First-principles data

ωB97X-D3(BJ) run on gaseous IrH2Cl2⁺, triplet, cation of: dichlorodihydridoiridium finished: centre-to-ligand Ir–H distance = 1.536 Å, centre-to-ligand Ir–Cl distance = 2.138 Å, angle Cl-Ir-Cl = 170 °, Cl–Ir–H valence angle = 94 °, angle H-Ir-H = 85 °
ωB97X-D3(BJ) run on gaseous IrH2F2⁻, singlet, anion of: difluorodihydridoiridium finished: centre-to-ligand Ir–H distance = 1.535 Å, centre-to-ligand Ir–F distance = 2.026 Å, angle F-Ir-F = 165 °, narrowest F–Ir–H angle = 94 °, largest ∠F–Ir–H = 96 °, angle H-Ir-H = 88 °